Crystal & Space group & System & Method & Remark & Result \\
\hline
4H-SiC & - & Ga-F pair (Ga$_{Si}$–F$_{C}$), 4H, charge state +1, S = 1/2, hexagonal Si and quasi-cubic C sites, approximately C1 symmetry & PBEsol on HSE06 geometries & this charge is never the stable one & net spin on all the C atoms 0.24 electrons; net spin on all the F atoms 0.11 electrons; net spin on all the Ga atoms 0.07 electrons; net spin on all the Si atoms 0.58 electrons \\
monoclinic HfO2 & P21/c & C on O's site next to Y on Hf's site, charge +2, spin 1/2, on the O site with 3 Hf at a mean 2.08 Å, about C1 symmetry & PBEsol on HSE06 geometries & - & net spin on all the C atoms 0.49 electrons; net spin on all the Hf atoms 0.18 electrons; net spin on all the O atoms 0.33 electrons; net spin on all the Y atoms 0.00 electrons \\